First-principles data

Ni2FeCo [I-4m2, #119]
functional: MEAM (force field)
K0: 193 GPa

Ba2AlSiP [P2_1/m, #11]
functional: PBEsol
K0: 24 GPa

Au2AlFeO4 [R-3m]
functional: r2SCAN
K0: 177 GPa

Sr3ZnO4 [Pm-3m, #221]
functional: PBEsol+U
K0: 102 GPa